zircon-type hafnium orthosilicate, pair made of an O-site vacancy and Si-site P, charge 0, spin 1/2, about Cs symmetry, nucleus: P with 3 O at 1.61 to 1.64 Å, part of the defect, 3.06 Å from the atom with the most spin; PBEsol on HSE06 geometries (remark: this charge is never the stable one; the isotropic part lacks core polarization; in a test radical the isotropic part was over 25% off the all-electron value); isotropic ³¹P hyperfine coupling a: 1108 MHz; axial ³¹P hyperfine coupling b (A∥ = a + 2b): 27.4 MHz
zinc-blende gallium(III) phosphide in F-43m, pair made of a Ga-site vacancy and P-site N, charge -1, spin 1, about C3v symmetry, nucleus: P with 4 Ga at 2.36 to 2.39 Å, 3.93 Å from the atom with the most spin, mean of 6 alike; HSE06 (remark: the isotropic part lacks core polarization); isotropic ³¹P hyperfine coupling a: 14.9 MHz; axial ³¹P hyperfine coupling b (A∥ = a + 2b): 7.76 MHz